Computed values

Within GGA-PBE, tetragonal LaPd₂Sb₂ [P4/nmm] (sheared by +3.38% between the [110] and [001] axes) (remark: doubtful: the cells may differ in a second way, such as a distortion that only some of them made, so their differences needn't come from the stated change) is found to have an average DOS within approximately ±0.2 eV of the Fermi level of 0.411 states/eV per atom, an elastic strain energy of 1.330 meV/atom and a τ of 0.810 GPa.

Within LAK, TiTaAl6 [Cmmm] is found to have an average DOS within approximately ±0.2 eV of the Fermi level of 0.259 states/eV per atom.

Within LAK, rhombohedral RuNiSi₄ [R3̄m] (external pressure of 2.5 GPa) is found to have an average DOS within approximately ±0.2 eV of the Fermi level of 0.300 states/eV per atom.

Within GGA-PBE, tetragonal Mn₃Co₃Pt₂ [P4mm] (under biaxial strain of +2% in the (001) plane, other dimensions fixed) (remark: not the ground state) is found to have an average DOS within approximately ±0.2 eV of the Fermi level of 0.821 states/eV per atom, a spin polarization near the Fermi level of -41.85 %, a highest spin magnetic moment among all atomic sites of 3.601 μB and an average in-plane stress (tensile positive) of 5.559 GPa.

trigonal WReS₃Se [P3m1] was studied in DFT-LDA, where its average DOS within approximately ±0.2 eV of the Fermi level equals 0.593 states/eV per atom and its highest spin magnetic moment among all atomic sites equals 0.000 μB.

orthorhombic TiTaC₂ [Pmmn] (+1.6% strain applied along the [100] axis) was studied in r2SCAN+SOC, where its average DOS within approximately ±0.2 eV of the Fermi level equals 0.285 states/eV per atom, its elastic strain energy equals 4.509 meV/atom and its uniaxial stress σ (positive in tension) equals 8.268 GPa.

monoclinic PtNi₃Ge₂Si₂ [Pm] (+3% strain applied along the [001] axis) was studied in DFT-LDA, where its average DOS within approximately ±0.2 eV of the Fermi level equals 0.327 states/eV per atom, its elastic strain energy equals 4.824 meV/atom and its uniaxial stress σ (positive in tension) equals 3.999 GPa.

Within GFN1-xTB (tight binding), tetragonal NbSi₄C₅ [I4̄m2] (-0.5% strain applied along the [001] axis) is found to have an average DOS within approximately ±0.2 eV of the Fermi level of 0.463 states/eV per atom, an elastic strain energy of 0.230 meV/atom and a uniaxial stress σ (positive in tension) of -0.975 GPa.

tetragonal ordered W₀.₅Mo₀.₅S₃ [P4/mmm] was studied in LAK (remark: doubtful), where its average DOS within approximately ±0.2 eV of the Fermi level equals 0.615 states/eV per atom.

Sc6GaAlC2 [P4/mmm] was studied in GGA-PBEsol (remark: doubtful), where its average DOS within approximately ±0.2 eV of the Fermi level equals 0.193 states/eV per atom.

Within GGA-PBE, YRu2P2 [I4/mmm] (+1% uniaxial strain along [001]) is found to have an average DOS within approximately ±0.2 eV of the Fermi level of 0.380 states/eV per atom, an elastic strain energy of 0.900 meV/atom and a uniaxial stress σ (positive in tension) of 1.827 GPa.

trigonal KPtS₆I [P312] (under biaxial strain of -0.75% in the (101̄0) plane) was studied in GGA-PBE, where its average DOS within approximately ±0.2 eV of the Fermi level equals 0.819 states/eV per atom.